DFT results

According to r²SCAN, Cu2GeSSe2 (space group Cmc21, #36) (remark: doubtful) has a hole mass (harmonic mean over directions) of 1.056 m_e.
At the r²SCAN+D3(BJ) level, Hf4ZrS6Se4 (space group P3m1) shows a hole mass (harmonic mean over directions) of 0.343 m_e.
According to optPBE-vdW, Al2SiO5 (space group Pnnm, #58) has a hole mass (harmonic mean over directions) of 3.234 m_e.
According to PBEsol+D3, MgZn5S6 (space group C222, #21) (fixed MgCd5S6 cell) has a hole mass (harmonic mean over directions) of 0.352 m_e.
At the rVV10 level, C6H11NO2 (space group P-1, #2) ([010] axis strained uniaxially by +1.5%) (remark: doubtful: a label or description may not fit the structure that was computed) shows a hole mass (harmonic mean over directions) of 8.019 m_e and a uniaxial stress, positive in tension of 0.128 GPa.
At the rev-vdW-DF2 level, SnCl3Br (space group Pmn21, #31) (at 2 gigapascals) shows a hole mass (harmonic mean over directions) of 1.503 m_e.
According to r²SCAN, BaZrGeO5 (space group C2/c, #15) (remark: doubtful) has a hole mass (harmonic mean over directions) of 0.950 m_e.
At the GLLB-SC level, CBr3F (space group Pnma) (at 4.5 GPa) shows a hole mass (harmonic mean over directions) of 1.765 m_e.
According to GGA-PBEsol, Pb2BiNbO6 (space group C2/m, #12) has a hole mass (harmonic mean over directions) of 0.485 m_e, a shear modulus (Hill average) of 33.22 GPa, a Young's modulus (Hill average) of 91.48 GPa, a Poisson's ratio (Hill average) of 0.377 and a longitudinal speed of sound in a polycrystal of 4.298 km/s.
At the LDA level, BrI (space group Cmcm, #63) shows a hole mass (harmonic mean over directions) of 1.622 m_e.
At the rVV10 level, SnPt2S3Se3 (space group P3m1, #156) (remark: doubtful: the gap is so narrow that the bands may be inverted) shows a hole mass (harmonic mean over directions) of 0.685 m_e.
According to r²SCAN, AuCoS2 (space group P63/mmc, #194) (remark: doubtful) has a hole mass (harmonic mean over directions) of 0.840 m_e.